First-principles data

We ran LAK on r2SCAN geometries on a Ga atom (neighbours O at 1.80, 1.82, 1.85 and 1.90 Å; nearest metal Ga at 3.00 Å; 3.07 Å from the defect) at interstitial H (charge 0; as unbonded H; nearest metals Ga at 2.2 Å, Ga at 2.9 Å, Ga at 3.0 Å, Ga at 3.1 Å and Ga at 3.1 Å) in amorphous In-Ga oxide (In:Ga = 1:5) (remark: a learned potential made the glass; the isotropic part lacks core polarization; this form is never the stable one in HSE06) and found that its isotropic hyperfine parameter for ⁶⁹Ga is -18.2 MHz, its principal value of A(⁶⁹Ga) with the smallest magnitude is -17.2 MHz, its intermediate-magnitude principal value of the ⁶⁹Ga hyperfine tensor is -18.5 MHz and its principal ⁶⁹Ga hyperfine coupling constant of largest magnitude is -18.8 MHz.

When a Ga atom (neighbours O at 1.80, 1.90, 1.92, 2.02 and 2.20 Å; H at 2.19 Å; nearest metal In at 2.99 Å; 2.19 Å from the defect) at interstitial H (charge 0; as H on metal; nearest metals Zn at 1.8 Å, Ga at 2.2 Å, In at 3.2 Å, In at 3.3 Å and Ga at 3.3 Å) in a-InGaZnO (In:Ga:Zn = 1:2:1) is calculated with LAK on r2SCAN geometries (remark: a learned potential made the glass; the structure isn't a minimum in HSE06; the isotropic part lacks core polarization; this form is never the stable one in HSE06), the isotropic hyperfine parameter for ⁶⁹Ga is -107 MHz, the principal value of A(⁶⁹Ga) with the smallest magnitude is -98.0 MHz, the intermediate-magnitude principal value of the ⁶⁹Ga hyperfine tensor is -110 MHz and the principal ⁶⁹Ga hyperfine coupling constant of largest magnitude is -114 MHz.

We ran LAK on r2SCAN geometries on a Ga atom (neighbours O at 1.77, 1.87, 1.90 and 1.97 Å; nearest metal Ga at 2.65 Å; 4.18 Å from the defect) at an O vacancy (charge +1; the missing O was bonded to 2 In and 2 Ga; nearest metals Ga at 1.8 Å, In at 2.1 Å, In at 2.2 Å, Ga at 2.5 Å and Ga at 3.8 Å) in amorphous ternary oxide containing indium and gallium in a mole ratio of 1 to 2 (remark: not checked against measurements; a learned potential made the glass; the isotropic part lacks core polarization; this form is never the stable one in HSE06) and found that its isotropic hyperfine parameter for ⁶⁹Ga is 46.8 MHz, its principal value of A(⁶⁹Ga) with the smallest magnitude is 44.3 MHz, its intermediate-magnitude principal value of the ⁶⁹Ga hyperfine tensor is 44.4 MHz and its principal ⁶⁹Ga hyperfine coupling constant of largest magnitude is 51.7 MHz.

When a Ga atom (neighbours O at 1.85, 1.85 and 1.86 Å; nearest metal Ga at 3.10 Å; 1.73 Å from the defect) with the most spin in its sphere at an O vacancy (charge +1; the missing O was bonded to 1 In, 1 Ga and 2 Zn; nearest metals Ga at 1.7 Å, Zn at 2.2 Å, In at 2.4 Å, Zn at 2.9 Å and Ga at 3.2 Å) in a-InGaZnO (In:Ga:Zn = 1:1:2) is calculated with LAK on r2SCAN geometries (remark: not checked against measurements; a learned potential made the glass; the isotropic part lacks core polarization; this form is never the stable one in HSE06), the isotropic hyperfine parameter for ⁶⁹Ga is 1609 MHz, the principal value of A(⁶⁹Ga) with the smallest magnitude is 1537 MHz, the intermediate-magnitude principal value of the ⁶⁹Ga hyperfine tensor is 1538 MHz and the principal ⁶⁹Ga hyperfine coupling constant of largest magnitude is 1751 MHz.

We ran LAK on r2SCAN geometries on a Ga atom (neighbours O at 1.86, 1.88 and 1.89 Å; nearest metal Ga at 2.92 Å; 1.85 Å from the defect) with the most spin in its sphere at an O vacancy (charge +1; the missing O was bonded to 3 Ga; nearest metals Ga at 1.8 Å, Ga at 1.8 Å, Ga at 1.9 Å, Ga at 3.4 Å and Ga at 3.5 Å) in amorphous Ga2O3 (remark: not checked against measurements; a learned potential made the glass; the isotropic part lacks core polarization; this form is never the stable one in HSE06) and found that its isotropic hyperfine parameter for ⁶⁹Ga is 2598 MHz, its principal value of A(⁶⁹Ga) with the smallest magnitude is 2519 MHz, its intermediate-magnitude principal value of the ⁶⁹Ga hyperfine tensor is 2519 MHz and its principal ⁶⁹Ga hyperfine coupling constant of largest magnitude is 2756 MHz.

We ran r²SCAN on a Ga atom (neighbours O at 1.86, 1.88, 1.92, 1.95 and 2.07 Å; nearest metal Zn at 2.79 Å; 4.07 Å from the defect) at an O vacancy (charge +1; the missing O was bonded to 2 Ga and 1 Zn; nearest metals Ga at 1.6 Å, Ga at 1.8 Å, Zn at 2.5 Å, Ga at 3.4 Å and Zn at 3.5 Å) in a-InGaZnO (In:Ga:Zn = 1:3:6) (remark: not checked against measurements; a learned potential made the glass; this method's Ga and In couplings were 30 to 70% too small in two measured radicals; the isotropic part lacks core polarization; this form is never the stable one in HSE06) and found that its isotropic hyperfine parameter for ⁶⁹Ga is -18.9 MHz, its principal value of A(⁶⁹Ga) with the smallest magnitude is -18.5 MHz, its intermediate-magnitude principal value of the ⁶⁹Ga hyperfine tensor is -19.0 MHz and its principal ⁶⁹Ga hyperfine coupling constant of largest magnitude is -19.3 MHz.

When a Ga atom (neighbours O at 1.87 and 1.87 Å; H at 1.68 Å; nearest metal Ga at 2.93 Å; 1.6 Å from the defect) with the most spin in its sphere at an O vacancy holding one H (charge 0; as H on metal; the missing O was bonded to 3 Ga; nearest metals Ga at 1.6 Å, Ga at 1.8 Å, Ga at 2.3 Å, Ga at 3.4 Å and Ga at 3.5 Å) in amorphous ternary oxide containing gallium and zinc in a mole ratio of 5 to 1 is calculated with HSE06 on r2SCAN geometries (remark: not checked against measurements; a learned potential made the glass; this method's Ga and In couplings were 30 to 70% too small in two measured radicals; the isotropic part lacks core polarization; this form is never the stable one in HSE06), the isotropic hyperfine parameter for ⁶⁹Ga is 4062 MHz, the principal value of A(⁶⁹Ga) with the smallest magnitude is 3974 MHz, the intermediate-magnitude principal value of the ⁶⁹Ga hyperfine tensor is 3980 MHz and the principal ⁶⁹Ga hyperfine coupling constant of largest magnitude is 4232 MHz.

When a Ga atom (neighbours O at 1.81, 1.87 and 1.92 Å; nearest metal Zn at 2.79 Å; 2.84 Å from the defect) with the most spin in its sphere at an O vacancy holding one H (charge 0; as H on metal; the missing O was bonded to 2 Ga and 1 Zn; nearest metals Zn at 1.8 Å, Ga at 1.9 Å, Zn at 2.5 Å, Ga at 2.8 Å and Ga at 3.3 Å) in amorphous ternary oxide containing gallium and zinc in a mole ratio of 1 to 1 is calculated with r²SCAN (remark: not checked against measurements; a learned potential made the glass; this method's Ga and In couplings were 30 to 70% too small in two measured radicals; the isotropic part lacks core polarization; this form is never the stable one in HSE06), the isotropic hyperfine parameter for ⁶⁹Ga is 2621 MHz, the principal value of A(⁶⁹Ga) with the smallest magnitude is 2546 MHz, the intermediate-magnitude principal value of the ⁶⁹Ga hyperfine tensor is 2548 MHz and the principal ⁶⁹Ga hyperfine coupling constant of largest magnitude is 2768 MHz.

We ran LAK on r2SCAN geometries on a Ga atom (neighbours O at 1.82, 1.86 and 1.86 Å; H at 1.58 Å; nearest metal Zn at 3.13 Å; 1.58 Å from the defect) at an O vacancy holding one H (charge 0; as H on metal; the missing O was bonded to 1 In and 2 Ga; nearest metals Ga at 1.7 Å, In at 2.3 Å, Ga at 2.5 Å, Ga at 3.5 Å and Zn at 3.6 Å) in InGaZnO4 in a low-density amorphous state at 5.53 g/cm³ (remark: not checked against measurements; a learned potential made the glass; it may ionize in a larger cell; the isotropic part lacks core polarization; this form is never the stable one in HSE06) and found that its isotropic hyperfine parameter for ⁶⁹Ga is 97.0 MHz, its principal value of A(⁶⁹Ga) with the smallest magnitude is 90.0 MHz, its intermediate-magnitude principal value of the ⁶⁹Ga hyperfine tensor is 91.0 MHz and its principal ⁶⁹Ga hyperfine coupling constant of largest magnitude is 110 MHz.

We ran HSE06 on r2SCAN geometries on a Ga atom (neighbours O at 1.83, 1.85, 1.85 and 1.88 Å; nearest metal Ga at 3.08 Å; 5.22 Å from the defect) at an O vacancy (charge +1; the missing O was bonded to 3 In; nearest metals In at 2.0 Å, In at 2.1 Å, In at 2.5 Å, Ga at 3.4 Å and In at 3.4 Å) in amorphous In-Ga oxide (In:Ga = 1:1) (remark: not checked against measurements; a learned potential made the glass; this method's Ga and In couplings were 30 to 70% too small in two measured radicals; the isotropic part lacks core polarization; this form is never the stable one in HSE06) and found that its isotropic hyperfine parameter for ⁶⁹Ga is 27.2 MHz, its principal value of A(⁶⁹Ga) with the smallest magnitude is 25.7 MHz, its intermediate-magnitude principal value of the ⁶⁹Ga hyperfine tensor is 25.9 MHz and its principal ⁶⁹Ga hyperfine coupling constant of largest magnitude is 30.0 MHz.

When a Ga atom (neighbours O at 1.82, 1.86 and 1.94 Å; nearest metal Zn at 2.96 Å; 1.9 Å from the defect) with the most spin in its sphere at an O vacancy (charge +1; the missing O was bonded to 2 Ga and 1 Zn; nearest metals Ga at 1.9 Å, Zn at 2.0 Å, Ga at 2.2 Å, Ga at 3.2 Å and Ga at 3.5 Å) in amorphous ternary oxide containing gallium and zinc in a mole ratio of 2 to 1 is calculated with LAK on r2SCAN geometries (remark: not checked against measurements; a learned potential made the glass; the isotropic part lacks core polarization; this form is never the stable one in HSE06), the isotropic hyperfine parameter for ⁶⁹Ga is 2854 MHz, the principal value of A(⁶⁹Ga) with the smallest magnitude is 2773 MHz, the intermediate-magnitude principal value of the ⁶⁹Ga hyperfine tensor is 2774 MHz and the principal ⁶⁹Ga hyperfine coupling constant of largest magnitude is 3017 MHz.

When a Ga atom (neighbours O at 1.81, 1.83 and 1.88 Å; nearest metal Zn at 2.88 Å; 1.75 Å from the defect) with the most spin in its sphere at an O vacancy holding one H (charge 0; as H on metal; the missing O was bonded to 1 In, 1 Ga and 1 Zn; nearest metals Ga at 1.7 Å, In at 1.8 Å, Zn at 2.1 Å, Ga at 3.5 Å and Zn at 3.6 Å) in a-InGaZnO (In:Ga:Zn = 1:4:1) is calculated with HSE06 on r2SCAN geometries (remark: not checked against measurements; a learned potential made the glass; it may ionize in a larger cell; this method's Ga and In couplings were 30 to 70% too small in two measured radicals; the isotropic part lacks core polarization; this form is never the stable one in HSE06), the isotropic hyperfine parameter for ⁶⁹Ga is 1143 MHz, the principal value of A(⁶⁹Ga) with the smallest magnitude is 1091 MHz, the intermediate-magnitude principal value of the ⁶⁹Ga hyperfine tensor is 1092 MHz and the principal ⁶⁹Ga hyperfine coupling constant of largest magnitude is 1245 MHz.

We ran LAK on r2SCAN geometries on a Ga atom (neighbours O at 1.82, 1.85, 1.94 and 1.94 Å; nearest metal Zn at 2.94 Å; 7.2 Å from the defect) at an O vacancy (charge +1; the missing O was bonded to 2 Ga and 1 Zn; nearest metals Zn at 2.0 Å, Ga at 2.3 Å, Ga at 2.4 Å, Ga at 3.0 Å and In at 3.4 Å) in a-InGaZnO (In:Ga:Zn = 1:3:2) (remark: not checked against measurements; a learned potential made the glass; the isotropic part lacks core polarization; this form is never the stable one in HSE06) and found that its isotropic hyperfine parameter for ⁶⁹Ga is 41.7 MHz, its principal value of A(⁶⁹Ga) with the smallest magnitude is 39.9 MHz, its intermediate-magnitude principal value of the ⁶⁹Ga hyperfine tensor is 40.0 MHz and its principal ⁶⁹Ga hyperfine coupling constant of largest magnitude is 45.2 MHz.

We ran r²SCAN on a Ga atom (neighbours O at 1.87, 1.89 and 1.91 Å; nearest metal Zn at 3.18 Å; 1.8 Å from the defect) with the most spin in its sphere at an O vacancy (charge +1; the missing O was bonded to 1 In, 1 Ga and 1 Zn; nearest metals Ga at 1.8 Å, Zn at 2.1 Å, In at 2.4 Å, Zn at 3.3 Å and Zn at 3.8 Å) in a-InGaZnO (In:Ga:Zn = 5:1:6) (remark: not checked against measurements; a learned potential made the glass; it may ionize in a larger cell; this method's Ga and In couplings were 30 to 70% too small in two measured radicals; the isotropic part lacks core polarization; this form is never the stable one in HSE06) and found that its isotropic hyperfine parameter for ⁶⁹Ga is 2294 MHz, its principal value of A(⁶⁹Ga) with the smallest magnitude is 2230 MHz, its intermediate-magnitude principal value of the ⁶⁹Ga hyperfine tensor is 2234 MHz and its principal ⁶⁹Ga hyperfine coupling constant of largest magnitude is 2418 MHz.

We ran r²SCAN on a Ga atom (neighbours O at 1.83, 1.83, 1.84 and 1.86 Å; nearest metal Ga at 2.84 Å; 4.58 Å from the defect) at an O vacancy (charge +1; the missing O was bonded to 1 In and 2 Ga; nearest metals Ga at 1.8 Å, In at 1.9 Å, Ga at 2.8 Å, Ga at 3.2 Å and Ga at 3.6 Å) in a-InGaZnO (In:Ga:Zn = 2:3:1) (remark: not checked against measurements; a learned potential made the glass; this method's Ga and In couplings were 30 to 70% too small in two measured radicals; the isotropic part lacks core polarization; this form is never the stable one in HSE06) and found that its isotropic hyperfine parameter for ⁶⁹Ga is 29.9 MHz, its principal value of A(⁶⁹Ga) with the smallest magnitude is 28.1 MHz, its intermediate-magnitude principal value of the ⁶⁹Ga hyperfine tensor is 28.7 MHz and its principal ⁶⁹Ga hyperfine coupling constant of largest magnitude is 32.9 MHz.